Relaxed structures from a DFT study of S on As's site at the As core of the 30° Shockley partial in AlAs (F-43m)

They can include metastable forms and reference structures, such as a clean host or a free molecule. Learned potentials proposed many of the starting structures, and made any amorphous part.

The defect in the dipole's cell (Al288As287S, charge -2, net moment 1 μB), relaxed in r2SCAN:
576
Lattice="21.4726 -19.6914 0.9582 20.3661 19.6914 -0.876 0 0 16.0645" pbc="T T T"
As 12.515 9.412 -0.378
Al 14.85 10.224 -0.254
Al 28.779 10.268 -0.309
As 17.214 6.134 -0.208
As 24.192 6.138 -0.175
Al 19.538 6.949 -0.173
Al 26.504 6.961 -0.23
As 19.519 9.409 -0.185
As 26.475 9.418 -0.231
Al 21.841 10.23 -0.179
As 14.878 12.69 -0.226
Al 24.17 13.517 -0.172
Al 24.259 3.68 -0.121
As 21.85 12.69 -0.14
Al 17.212 13.507 -0.149
As 17.274 15.966 -0.057
As 24.207 15.974 -0.09
Al 15.107 0.398 0.027
Al 19.608 16.802 -0.031
As 12.812 -0.439 0.075
Al 26.908 -2.864 0.22
Al 12.962 -2.886 0.252
As 29.343 -6.956 0.381
As 10.67 -3.702 0.443
As 31.692 -3.6 0.37
Al 10.71 -6.152 0.46
Al 31.672 -6.086 0.473
As 8.404 -6.981 0.601
Al 6.159 -2.882 0.72
Al 34.047 -2.821 0.829
As 6.325 -0.423 0.905
Al 4.038 0.417 0.967
As 41.251 -0.426 1.087
Al 38.963 0.411 1.142
As 34.21 -0.377 1.23
As 4.258 2.876 1.215
Al 6.628 3.651 1.291
As 6.665 6.125 1.386
Al 34.545 3.75 1.48
As 34.588 6.198 1.515
Al 9.008 6.924 1.547
As 32.237 3.022 1.636
Al 11.348 10.26 1.607
As 11.388 2.771 1.669
As 13.691 6.108 1.706
Al 29.957 7.021 1.658
As 29.941 9.465 1.678
Al 13.728 3.633 1.781
Al 27.724 3.688 1.827
As 20.712 6.135 1.84
As 27.666 6.149 1.771
Al 16.025 6.935 1.786
Al 23.029 6.955 1.832
As 16.019 9.402 1.765
As 23.002 9.413 1.825
Al 18.349 10.223 1.821
Al 25.319 10.237 1.787
As 25.316 12.693 1.825
As 30.08 -0.431 1.917
As 18.458 2.86 1.883
As 25.422 2.86 1.892
Al 20.774 3.676 1.898
As 18.37 12.685 1.859
Al 20.696 13.511 1.877
Al 23.078 16.809 1.942
As 16.295 -0.418 2.045
As 23.257 -0.423 2.033
Al 18.594 0.404 2.023
Al 25.561 0.403 2.001
As 20.751 15.971 1.965
Al 11.629 0.341 2.072
As 18.756 -16.817 2.213
Al 21.075 -15.989 2.179
Al 21.141 -6.15 2.246
As 21.082 -3.693 2.173
Al 16.422 -2.873 2.184
Al 23.397 -2.878 2.178
As 21.145 -13.527 2.252
Al 16.53 -12.689 2.308
Al 23.471 -12.71 2.263
As 16.535 -10.235 2.329
As 23.494 -10.248 2.285
Al 18.848 -9.421 2.284
Al 25.824 -9.439 2.33
As 18.826 -6.965 2.262
As 25.815 -6.976 2.296
Al 14.178 -6.154 2.328
As 14.127 -3.702 2.262
As 28.099 -3.692 2.269
Al 30.421 -2.833 2.305
Al 32.211 0.67 2.303
Al 11.892 -9.423 2.442
As 11.871 -6.975 2.45
Al 28.142 -6.152 2.365
S 9.559 -0.617 2.44
As 30.499 -10.283 2.466
As 32.841 -6.949 2.513
Al 9.563 -2.922 2.498
Al 7.263 -6.171 2.632
Al 35.185 -6.161 2.729
As 7.264 -3.719 2.712
As 35.24 -3.7 2.819
Al 37.596 -2.888 2.917
Al 7.52 0.361 2.933
As 2.861 -0.418 2.958
Al 0.568 0.415 3.027
As 37.81 -0.433 3.128
Al 35.512 0.371 3.223
As 7.824 2.801 3.307
As 35.664 2.853 3.447
Al 33.431 7.012 3.536
Al 10.187 3.588 3.624
As 10.18 6.076 3.588
As 12.515 9.412 3.638
Al 31.144 3.831 3.676
As 31.103 6.264 3.663
Al 12.509 6.931 3.691
Al 28.782 10.258 3.706
As 14.948 2.849 3.822
As 28.889 2.862 3.824
As 17.213 6.132 3.808
As 24.194 6.137 3.838
Al 19.538 6.948 3.842
Al 26.504 6.965 3.784
As 19.519 9.407 3.83
As 26.475 9.419 3.785
Al 14.849 10.229 3.762
Al 21.841 10.229 3.838
As 14.872 12.697 3.791
As 21.948 2.857 3.915
Al 17.271 3.671 3.873
Al 24.255 3.679 3.892
As 21.851 12.688 3.876
Al 17.208 13.51 3.869
Al 24.171 13.514 3.851
As 24.209 15.972 3.931
As 19.782 -0.419 4.035
As 26.691 -0.423 4.041
Al 15.113 0.395 4.036
Al 22.082 0.4 4.025
Al 28.993 0.383 3.961
As 17.265 15.971 3.966
Al 19.602 16.805 3.986
As 12.818 -0.442 4.098
As 22.228 -16.813 4.176
Al 17.601 -15.996 4.235
Al 24.568 -15.994 4.187
As 17.6 -3.694 4.194
As 24.578 -3.701 4.209
Al 19.904 -2.874 4.167
Al 26.898 -2.871 4.244
As 17.671 -13.531 4.301
As 24.633 -13.529 4.27
Al 19.987 -12.709 4.266
Al 26.973 -12.727 4.34
As 20.005 -10.247 4.29
Al 15.373 -9.42 4.344
Al 22.326 -9.43 4.289
As 15.35 -6.969 4.326
As 22.31 -6.97 4.263
Al 24.635 -6.159 4.29
Al 17.657 -6.149 4.267
Al 12.967 -2.894 4.277
As 27 -10.255 4.351
As 13.063 -10.235 4.428
As 29.346 -6.953 4.398
As 31.705 -3.592 4.381
Al 29.335 -9.434 4.452
Al 10.716 -6.176 4.479
Al 31.676 -6.083 4.487
As 10.684 -3.728 4.498
As 8.405 -6.989 4.622
Al 6.162 -2.884 4.77
Al 34.083 -2.853 4.832
As 6.331 -0.426 4.925
Al 32.276 0.67 4.891
Al 4.04 0.414 4.972
As 41.229 -0.422 5.099
Al 38.93 0.41 5.17
As 4.258 2.873 5.231
As 34.411 -0.444 5.265
Al 6.626 3.646 5.314
As 6.667 6.122 5.392
Al 34.566 3.756 5.475
As 34.594 6.203 5.522
Al 9.008 6.921 5.569
Al 11.347 10.26 5.623
As 11.416 2.797 5.687
As 32.278 3 5.655
As 13.702 6.122 5.724
Al 29.951 7.025 5.69
As 29.939 9.465 5.702
Al 13.742 3.652 5.802
Al 27.715 3.69 5.816
As 27.661 6.149 5.784
Al 16.032 6.944 5.803
Al 23.028 6.95 5.847
As 16.023 9.408 5.779
As 22.998 9.406 5.842
Al 18.352 10.225 5.836
Al 25.313 10.225 5.806
As 25.306 12.677 5.846
As 18.463 2.86 5.898
As 25.414 2.86 5.904
Al 20.777 3.675 5.914
As 20.711 6.133 5.856
As 18.371 12.685 5.872
Al 20.696 13.511 5.893
As 16.323 -0.422 6.041
As 30.272 -0.364 5.961
Al 18.615 0.404 6.028
Al 25.529 0.402 6.028
As 20.749 15.97 5.977
Al 23.074 16.81 5.96
As 23.234 -0.426 6.053
Al 11.635 0.358 6.111
As 18.747 -16.817 6.229
Al 21.071 -15.991 6.194
As 21.077 -3.694 6.189
Al 16.433 -2.877 6.196
Al 23.391 -2.88 6.195
As 21.143 -13.527 6.267
Al 16.534 -12.686 6.322
Al 23.471 -12.709 6.278
As 16.535 -10.233 6.344
As 23.496 -10.245 6.3
Al 18.847 -9.42 6.3
Al 25.827 -9.435 6.348
As 18.823 -6.964 6.277
As 25.823 -6.968 6.313
Al 14.186 -6.164 6.341
Al 21.138 -6.151 6.262
As 14.142 -3.713 6.275
As 28.123 -3.671 6.282
Al 30.451 -2.796 6.318
Al 28.152 -6.137 6.381
As 30.498 -10.286 6.482
Al 11.899 -9.45 6.452
As 11.89 -7.013 6.452
As 32.838 -6.949 6.529
Al 9.562 -2.96 6.577
Al 7.25 -6.191 6.657
As 7.253 -3.754 6.747
Al 35.181 -6.161 6.754
As 35.226 -3.698 6.858
Al 37.579 -2.88 6.941
As 9.599 -0.59 6.943
As 2.857 -0.416 6.961
Al 0.569 0.416 7.027
Al 7.433 0.39 7.011
As 37.76 -0.42 7.172
Al 35.463 0.436 7.304
As 7.791 2.833 7.337
As 35.66 2.896 7.474
Al 10.177 3.572 7.638
As 10.179 6.068 7.607
Al 33.432 6.994 7.552
Al 31.12 3.761 7.668
As 31.112 6.21 7.67
Al 12.506 6.932 7.707
As 12.514 9.413 7.654
Al 28.776 10.253 7.725
As 14.964 2.852 7.836
As 28.852 2.883 7.831
As 17.219 6.138 7.824
Al 26.502 6.953 7.803
As 19.519 9.41 7.847
As 26.472 9.408 7.802
Al 14.85 10.225 7.778
As 14.877 12.69 7.805
Al 29.024 0.433 7.914
As 21.95 2.856 7.933
Al 17.278 3.678 7.888
Al 24.258 3.677 7.91
As 24.191 6.134 7.856
Al 19.542 6.951 7.858
Al 21.84 10.229 7.854
As 21.846 12.688 7.893
Al 17.21 13.507 7.882
Al 24.164 13.515 7.867
As 24.199 15.971 7.949
As 26.723 -0.414 8.03
Al 22.076 0.399 8.049
As 17.27 15.966 7.973
Al 19.603 16.803 7.999
As 12.932 -0.446 8.087
As 19.777 -0.418 8.058
Al 15.188 0.396 8.051
As 22.227 -16.813 8.19
Al 24.566 -15.993 8.205
As 17.6 -3.694 8.213
As 24.583 -3.694 8.222
Al 19.904 -2.874 8.185
Al 17.606 -15.987 8.256
As 17.671 -13.523 8.319
As 24.633 -13.529 8.283
Al 19.987 -12.704 8.283
As 20.005 -10.243 8.306
Al 22.327 -9.427 8.304
As 15.349 -6.974 8.346
As 22.311 -6.967 8.278
Al 24.636 -6.154 8.304
Al 17.655 -6.15 8.285
Al 12.981 -2.901 8.287
Al 26.906 -2.864 8.252
Al 26.977 -12.738 8.357
As 13.061 -10.252 8.448
As 27.001 -10.263 8.366
Al 15.369 -9.426 8.362
As 29.343 -6.956 8.414
As 31.692 -3.599 8.402
Al 29.333 -9.436 8.467
Al 10.746 -6.258 8.495
Al 31.672 -6.086 8.505
As 10.743 -3.852 8.502
As 8.409 -7.002 8.64
Al 6.147 -2.864 8.784
Al 34.048 -2.82 8.861
As 6.232 -0.408 8.993
Al 3.973 0.419 9.014
As 41.245 -0.425 9.102
Al 38.96 0.411 9.165
As 34.212 -0.376 9.262
As 4.243 2.877 9.255
Al 6.618 3.644 9.348
As 6.663 6.122 9.422
Al 34.545 3.752 9.513
As 34.585 6.201 9.551
Al 9.006 6.92 9.584
Al 11.347 10.261 9.639
As 11.434 2.796 9.697
As 32.236 3.022 9.669
As 13.706 6.128 9.737
Al 29.956 7.011 9.691
As 29.942 9.452 9.711
Al 13.749 3.658 9.81
As 27.664 6.143 9.804
Al 16.034 6.947 9.818
As 16.023 9.411 9.797
Al 25.313 10.227 9.819
As 30.08 -0.43 9.95
As 18.466 2.862 9.915
As 25.42 2.858 9.925
Al 20.778 3.677 9.93
Al 27.723 3.683 9.86
As 20.713 6.135 9.873
Al 23.028 6.951 9.864
As 22.998 9.407 9.858
Al 18.351 10.227 9.853
As 18.366 12.687 9.891
As 25.308 12.678 9.857
Al 20.691 13.51 9.91
As 9.532 -0.618 10.027
Al 25.557 0.401 10.035
As 20.737 15.969 9.997
Al 23.06 16.808 9.975
As 16.34 -0.42 10.082
As 23.252 -0.423 10.068
Al 11.718 0.35 10.064
Al 18.623 0.407 10.059
As 18.753 -16.816 10.244
Al 21.072 -15.988 10.209
As 21.079 -3.692 10.207
Al 16.437 -2.875 10.218
Al 23.395 -2.878 10.211
As 21.144 -13.526 10.282
Al 16.528 -12.688 10.342
Al 23.47 -12.709 10.293
As 23.493 -10.246 10.315
Al 18.845 -9.42 10.317
As 18.823 -6.963 10.296
As 25.814 -6.977 10.328
Al 21.138 -6.149 10.279
As 14.149 -3.712 10.295
As 28.098 -3.692 10.301
Al 30.421 -2.832 10.338
Al 32.212 0.669 10.335
As 16.532 -10.233 10.365
Al 25.824 -9.441 10.362
Al 14.187 -6.163 10.361
Al 28.142 -6.152 10.398
As 30.498 -10.285 10.498
Al 11.905 -9.466 10.48
As 11.901 -7.036 10.492
As 32.841 -6.948 10.545
Al 9.58 -2.976 10.497
Al 7.251 -6.183 10.666
As 7.261 -3.748 10.749
Al 35.185 -6.161 10.761
As 35.24 -3.699 10.851
Al 37.595 -2.887 10.949
As 2.8 -0.419 10.995
Al 7.551 0.333 11.037
Al 0.527 0.419 11.059
As 37.815 -0.432 11.159
Al 35.515 0.371 11.255
As 7.818 2.8 11.355
As 35.663 2.854 11.48
Al 10.189 3.572 11.646
As 10.184 6.069 11.619
Al 33.432 7.01 11.58
Al 31.144 3.829 11.71
As 31.103 6.262 11.699
Al 12.508 6.934 11.72
As 12.515 9.415 11.67
Al 28.782 10.251 11.736
As 17.219 6.137 11.84
Al 26.503 6.961 11.817
As 26.474 9.414 11.816
Al 14.849 10.232 11.794
As 14.871 12.699 11.824
As 14.96 2.856 11.851
As 21.947 2.856 11.95
As 28.888 2.861 11.858
Al 17.277 3.677 11.904
Al 24.254 3.677 11.926
As 24.193 6.135 11.872
Al 19.541 6.95 11.875
As 19.519 9.409 11.863
Al 21.84 10.229 11.87
As 21.847 12.686 11.907
Al 17.207 13.511 11.903
Al 24.165 13.514 11.878
Al 28.993 0.383 11.995
As 17.262 15.971 12
As 24.201 15.969 11.956
Al 19.597 16.805 12.021
As 12.88 -0.436 12.115
As 19.781 -0.417 12.085
As 26.69 -0.422 12.075
Al 15.149 0.399 12.063
Al 22.081 0.4 12.065
As 22.216 -16.81 12.209
Al 24.555 -15.987 12.221
As 17.601 -3.691 12.236
As 24.577 -3.7 12.241
Al 19.905 -2.873 12.205
Al 17.6 -15.996 12.268
As 17.67 -13.53 12.334
As 24.629 -13.523 12.302
Al 19.987 -12.708 12.299
As 20.004 -10.246 12.322
Al 22.326 -9.43 12.321
As 22.309 -6.97 12.296
Al 24.634 -6.159 12.322
Al 17.656 -6.146 12.305
Al 12.97 -2.889 12.293
Al 26.898 -2.871 12.276
Al 26.972 -12.728 12.375
As 27 -10.255 12.384
Al 15.372 -9.418 12.383
As 15.349 -6.967 12.369
As 29.347 -6.953 12.43
As 31.705 -3.591 12.414
As 13.064 -10.238 12.484
Al 29.335 -9.434 12.484
Al 10.734 -6.212 12.498
Al 31.676 -6.082 12.519
As 10.716 -3.79 12.497
As 8.411 -7 12.648
Al 6.149 -2.87 12.785
Al 34.084 -2.853 12.865
Al 32.279 0.668 12.924
As 6.222 -0.415 12.973
Al 3.969 0.423 13.003
As 41.221 -0.421 13.147
Al 38.925 0.409 13.209
As 34.415 -0.444 13.297
As 4.246 2.879 13.261
Al 6.623 3.643 13.341
As 6.663 6.121 13.43
Al 34.567 3.755 13.511
As 34.596 6.202 13.563
Al 9.007 6.918 13.594
As 11.433 2.803 13.714
As 32.279 3 13.689
Al 29.952 7.028 13.724
As 29.939 9.469 13.737
Al 11.347 10.259 13.655
Al 13.745 3.661 13.825
Al 27.715 3.691 13.85
As 13.706 6.13 13.752
As 27.662 6.152 13.818
Al 16.034 6.948 13.833
As 16.025 9.411 13.811
Al 25.315 10.229 13.835
As 9.46 -0.561 13.895
As 18.46 2.86 13.934
As 25.414 2.86 13.937
Al 20.775 3.674 13.948
As 20.711 6.133 13.89
Al 23.028 6.951 13.88
As 22.999 9.407 13.874
Al 18.353 10.227 13.868
As 18.372 12.687 13.905
As 25.309 12.68 13.87
Al 20.697 13.512 13.924
As 30.274 -0.364 13.993
As 20.75 15.971 14.01
Al 23.074 16.811 13.985
As 16.302 -0.416 14.102
As 23.235 -0.426 14.091
Al 11.636 0.351 14.084
Al 18.6 0.404 14.077
Al 25.529 0.403 14.063
Al 21.066 -15.989 14.228
As 21.078 -3.694 14.226
Al 16.426 -2.871 14.235
Al 23.392 -2.88 14.23
As 18.744 -16.818 14.263
As 21.142 -13.526 14.3
Al 23.47 -12.707 14.312
As 23.496 -10.244 14.333
Al 18.848 -9.42 14.334
As 18.824 -6.964 14.314
As 25.823 -6.968 14.344
Al 21.139 -6.151 14.297
As 14.132 -3.7 14.311
As 28.123 -3.671 14.314
Al 16.535 -12.685 14.356
As 16.535 -10.232 14.381
Al 25.827 -9.434 14.38
Al 14.179 -6.151 14.379
Al 28.153 -6.137 14.412
Al 30.451 -2.796 14.35
As 30.498 -10.288 14.514
Al 11.894 -9.429 14.503
As 11.878 -6.985 14.513
Al 9.547 -2.872 14.477
As 32.838 -6.949 14.562
Al 7.252 -6.181 14.672
Al 35.181 -6.161 14.788
As 7.264 -3.746 14.751
As 35.227 -3.698 14.892
Al 37.58 -2.881 14.976
As 2.85 -0.417 15.019
Al 7.541 0.361 14.968
Al 0.565 0.416 15.078
As 37.761 -0.421 15.213
Al 35.464 0.434 15.34
As 7.803 2.817 15.361
As 35.662 2.893 15.508
Al 10.17 3.577 15.645
As 10.18 6.07 15.637
Al 33.43 7.003 15.589
Al 31.121 3.764 15.701
As 31.113 6.214 15.704
Al 12.507 6.931 15.736
Al 29.026 0.435 15.945
As 14.948 2.852 15.868
As 28.854 2.885 15.863
Al 17.269 3.673 15.923
As 21.95 2.857 15.967
As 19.771 -0.418 16.098
As 26.726 -0.413 16.062
Al 22.073 0.4 16.085
As 22.226 -16.811 16.223
Al 24.565 -15.991 16.232
As 17.595 -3.693 16.249
Al 19.901 -2.874 16.221
Al 17.607 -15.988 16.291
As 24.632 -13.527 16.319
Al 19.989 -12.705 16.316
As 20.008 -10.244 16.338
Al 22.328 -9.428 16.337
As 22.314 -6.968 16.311
Al 24.638 -6.154 16.336
Al 17.654 -6.148 16.32
As 24.585 -3.694 16.255
As 17.673 -13.525 16.352
Al 26.975 -12.733 16.387
As 27.001 -10.26 16.399
Al 15.369 -9.421 16.397
As 15.345 -6.967 16.381
As 13.058 -10.239 16.491
Al 29.334 -9.436 16.498
